DFT (r2SCAN) predicts that Y3Cu2Ga (P-3m1) has a plasma frequency of 2.55 eV, a rms Fermi velocity of 3.21 ×10⁵ m/s, a resistivity times mean free path of 27.1 ×10⁻¹⁶ Ω m², a lowest plasma frequency of 2.45 eV, a highest plasma frequency of 2.60 eV and a resistivity times mean free path along best axis of 25.8 ×10⁻¹⁶ Ω m². DFT (r2SCAN) gives EuPdPt (Imma, No. 74) a plasma frequency of 3.26 eV, a rms Fermi velocity of 3.14 ×10⁵ m/s, a resistivity times mean free path of 16.4 ×10⁻¹⁶ Ω m², a lowest plasma frequency of 2.82 eV, a highest plasma frequency of 3.72 eV and a resistivity times mean free path along best axis of 13.3 ×10⁻¹⁶ Ω m².